Simulation summary

Crystal; Case; Functional; Mean nearest-neighbour (NN) spacing [Å]; z_max − z_min of the slab's atomic positions [Å]; Closest atom–atom distance [Å]
fcc Ru; (111)-oriented surface, t_film = 10.9 Å; PBEsol; 2.600; 8.556; 2.585